Formula & Space group & measured & Method & Result \\
\hline
Fe$_{3}$Al$_{4}$ & No. 12 & - & DFT (r2SCAN) & crystal density 4.85 g/cm3; ΔE vs. competing phases -3 meV atom⁻¹; atomization energy per atom 4.30 eV atom⁻¹; DOS(E$_{F}$) 0.28 per eV per atom \\
LiRe2Al & P4mm & - & DFT (PBEsol) & crystal density 12.25 g/cm3; ΔE vs. competing phases 128 meV atom⁻¹; DOS(E$_{F}$) 0.35 per eV per atom \\
CoGe & No. 191 & CoGe (Ni3Sn4 type, C2/m): density = 8.24 g/cm³ (pycnometric) & DFT (r2SCAN) & crystal density 8.11 g/cm3; atomization energy per atom 4.37 eV atom⁻¹; DOS(E$_{F}$) 0.328 per eV per atom \\
Sr2CaIrO6 & P21/c & - & DFT (r2SCAN) & crystal density 6.07 g/cm3; ΔE vs. competing phases -42 meV atom⁻¹; atomization energy per atom 5.35 eV atom⁻¹ \\
NbTeSe & P-3m1 & - & r2SCAN+rVV10 & crystal density 6.58 g/cm3; ΔE vs. competing phases 21 meV atom⁻¹; atomization energy per atom 4.76 eV atom⁻¹; DOS(E$_{F}$) 0.23 per eV per atom \\
Pm$_{2}$SeO$_{6}$ & No. 14 & - & DFT (r2SCAN) & crystal density 6.60 g/cm3; ΔE vs. competing phases 49 meV atom⁻¹ \\
Sr$_{2}$Ca$_{2}$Cu(PO$_{4}$)$_{3}$ & No. 82 & - & DFT (r2SCAN) & crystal density 3.66 g/cm3; ΔE vs. competing phases 68 meV atom⁻¹; atomization energy per atom 5.64 eV atom⁻¹ \\
Nb$_{2}$Au$_{2}$Hg$_{7}$Pb$_{5}$S$_{4}$ & No. 6 & - & DFT (r2SCAN) & crystal density 10.65 g/cm3; ΔE vs. competing phases 101 meV atom⁻¹; atomization energy per atom 2.78 eV atom⁻¹; DOS(E$_{F}$) 0.37 per eV per atom \\
Li$_{2}$TlCa$_{4}$InO$_{8}$ & No. 107 & - & r2SCAN+rVV10 & crystal density 5.10 g/cm3; ΔE vs. competing phases 49 meV atom⁻¹; atomization energy per atom 4.91 eV atom⁻¹ \\
Zr3Ru2Pb2 & I4/mmm & - & DFT (r2SCAN) & crystal density 9.72 g/cm3; ΔE vs. competing phases 129 meV atom⁻¹; atomization energy per atom 5.42 eV atom⁻¹; DOS(E$_{F}$) 0.69 per eV per atom \\
inverse perovskite La$_{3}$SnN & - & - & DFT (PBEsol) & crystal density 7.12 g/cm3; ΔE vs. competing phases -54 meV atom⁻¹; DOS(E$_{F}$) 0.63 per eV per atom \\
HfCoH$_{2}$ & No. 62 & - & DFT (r2SCAN) & crystal density 10.80 g/cm3; atomization energy per atom 4.31 eV atom⁻¹; DOS(E$_{F}$) 0.128 per eV per atom \\